| Formula | Functional | Remark | Energy of physisorption (negative if energetically favourable) [eV] |
|---|---|---|---|
| one N2 molecule on free-standing monolayer h-BN with a 13-atom hole (the three rings about one B) whose 9 rim atoms each carry one H | rev-vdW-DF2 on r2SCAN+rVV10 geometries | r2SCAN+rVV10 missed its lab check on the few such cases measured | -0.120 |